First-principles data

| Compound | Space group | Theory | Remark | Energy above hull (E<sub>hull</sub>) [meV atom⁻¹] |
|---|---|---|---|---|
| AtFYb | P4/nmm | r2SCAN+rVV10 | One compound that might be among its lowest competing phases, Yb6At13 (structure by analogy, space group P-1, with 38 atoms in its primitive cell), went uncalculated, so the energy above the hull may be too low | 0.0 |